Computed values

Q: What does r²SCAN ΔSCF on r²SCAN+rVV10 geometries give for a surface Hf atom (bonded to 5 O and N, and to O of the adsorbate; 1.3 Å below the adsorbate-free surface's top heavy atom) beside intact adsorbed RuO4 on aminated monoclinic HfO2(001), with 3.8 bridging NH2 and 3.8 bridging OH per nm² (coverage 0.95 per nm²) (remark: its lab check passed, but had no case like this; the surface is metastable, as it has a lower form; less sure for a transition metal in a compound)?
A: The binding energy offset of the hafnium 4f7/2 photoemission peak from the substrate's own peak is -0.18 eV, the initial-state contribution to the substrate-referenced hafnium 4f7/2 binding-energy shift is -0.28 eV and the Hf 4f7/2 XPS shift due to final-state effects, measured from the substrate's own peak is 0.10 eV.